Computed values

When an Os_{Hf} center in monoclinic hafnium oxide (P2_1/c, no. 14) (charge 0, spin 1, about C1 symmetry, nucleus: Os with 6 O at 1.94 to 2.17 Å, part of the defect and with the most spin) is calculated with PBEsol on HSE06 geometries, the net spin within the atom's Voronoi cell is 1.395 electrons.